1. NiZnGa (space group P42/mmc), Fe substituting for Ni, 25% Fe: LAK density of states within about 0.4 eV of the Fermi level 0.383 states/eV per atom
2. In3Ga2Al2As7 (space group P1, no. 1), neutral arsenic on the aluminum site (AsAl) (site 1 of 2), 28-atom cell: TPSSh calculated widest gap near the Fermi level 0.312 eV, calculated gap between filled and empty levels 0.312 eV
3. NbAu4 (space group I4/m): PET-OMat-S (machine-learned potential) shear modulus (Hill average) 32.15 GPa, Young's modulus (Hill average) 89.94 GPa, elastic constant C11 176.2 GPa, elastic constant C12 128.2 GPa, elastic constant C13 137.6 GPa, elastic constant C33 174.8 GPa
4. trirutile zinc tantalate, substitutional rhenium on the tantalum site (ReTa), 1 in 8: PBEsol net spin moment of the cell 2 μB, largest spin moment on one atom 0.962 μB
5. Nb2GaN (space group P63/mmc), (11-20) surface, 7.8 Å film: HSE06 density of states within about 0.2 eV of the Fermi level 0.433 states/eV per atom
6. OsGa2 (space group Fddd), (001) surface, 10.9 Å film: BLYP (remark: doubtful: it includes the strain energy of another functional's geometry) surface energy 1.03 J/m²
7. Rb3AsS4 (rubidium tetrathioarsenate) (space group I-43m, no. 217): WC mean electron effective mass 0.66 electron masses
8. Ta3Si (space group P1, no. 1), substitutional scandium on the tantalum site (ScTa) (4-fold site), 1 in 24: r2SCAN+D3(BJ)-ATM density of states within about 0.4 eV of the Fermi level 0.607 states/eV per atom
9. (110)-oriented IrRhAl2 surface (space group Fm-3m, no. 225), 10.5 Å film: sX-LDA (remark: doubtful: it includes the strain energy of another functional's geometry) surface energy 2.14 J/m²
10. (100)-oriented Pt2AgGa2 surface (space group P4/mbm, no. 127), 11.1 Å film: optB88-vdW work function 5.12 eV
11. Mg6InAl (space group P4/mmm, no. 123), neutral magnesium vacancy (VMg) (next to 4 Al and 8 Mg), 32-atom cell, from the pure elements: LDA (remark: doubtful: it includes the strain energy of another functional's geometry) formation energy 0.88 eV
12. Ta2MoVS8 (space group Pmm2): r2SCAN density of states within about 0.4 eV of the Fermi level 0.316 states/eV per atom, spin polarisation near the Fermi level -12.17 %, largest spin moment on one atom 1.366 μB
13. La3PdGa3Ge2 (space group P-62m), (10-10) surface, 12.5 Å film: PBEsol work function 2.63 eV
14. SrMg3C8 (space group Cm, no. 8): HSE12s calculated band gap 3.62 eV
15. Nb3CrAl2C2 (space group P3m1, no. 156), substitutional tin on the aluminum site (SnAl) (15-fold site), 1 in 8: rev-vdW-DF2 density of states within about 0.4 eV of the Fermi level 0.554 states/eV per atom
16. BaMg2AgZn (space group I4mm, no. 107), substitutional cadmium on the silver site (CdAg), 1 in 9: r2SCAN substitution energy 0.00 eV
17. (110)-oriented Ti2ZnAl surface (space group P4/mmm, no. 123), 5.9 Å film: LDA work function 3.55 eV
18. (001)-oriented Ti2VC2 surface (space group C2/m, no. 12), 22.1 Å film: r2SCAN surface energy 2.59 J/m²
19. H-type lanthanum disilicate, substitutional yttrium on the lanthanum site (YLa) (site 1 of 4), 1 in 8: PBEsol substitution energy 0.34 eV
20. BaCoSi2 (space group Pmmn, no. 59), substitutional yttrium on the barium site (YBa), 1 in 8: r2SCAN+SOC density of states within about 0.4 eV of the Fermi level 0.499 states/eV per atom
21. K5PdO2Br (space group P4/mmm, no. 123), neutral bromine on the palladium site (BrPd), 36-atom cell, from the pure elements: r2SCAN formation energy -0.09 eV
22. SrO (strontium oxide), thin film exposing the (10-11) face, about 15 Å thick: PBEsol electron affinity 2.63 eV
23. Sr2Ga3 (space group Cmcm): r2SCAN formation energy -0.56 eV per atom
24. Zr7C3N4 (space group Cm), neutral C vacancy (site 2 of 3), 42-atom cell, from the pure elements: HSE06 (remark: doubtful: it includes the strain energy of another functional's geometry) formation energy 1.94 eV
25. (100)-oriented TiRh5 surface (space group Cmmm, no. 65), 3.8 Å film: r2SCAN+D3(BJ) surface energy 3.09 J/m²
26. Rb2KAs (space group P63/mmc, no. 194), neutral hydrogen in an interstitial position (H_i), 32-atom cell, from the pure elements: LDA (remark: doubtful: it includes the strain energy of another functional's geometry) formation energy 0.43 eV
27. Y2Co2In (space group P4/mbm): PET-OMat-S (machine-learned potential) bulk modulus 77 GPa
28. (110)-oriented PtAu surface (space group P4/nmm, no. 129), 7.9 Å film: r2SCAN work function 5.38 eV
29. YCo4Sn2Ge4 (space group I-42m), (001) surface, 8.3 Å film: LDA (remark: doubtful: it includes the strain energy of another functional's geometry) surface energy 1.69 J/m²
30. (100)-oriented Ag4TeO5 surface (space group I4/m, no. 87), 12.4 Å film: r2SCAN work function 6.34 eV
31. (10-10)-oriented beta-calcium nitride surface, 5.3 Å film: LDA (remark: doubtful: it includes the strain energy of another functional's geometry) surface energy 1.48 J/m²
32. Pd3In (space group Pm-3m, no. 221), substitutional bismuth on the indium site (BiIn), 1 in 8: HSE06 density of states within about 0.4 eV of the Fermi level 0.491 states/eV per atom